| crystal | system | functional | remark | mean density of states in a window of roughly ±0.2 eV centred on E$_{F}$ [states/eV per atom] |
|---|---|---|---|---|
| GeGa$_{2}$Te$_{4}$ | 2D slab | DFT-PBE | doubtful | 0.225 |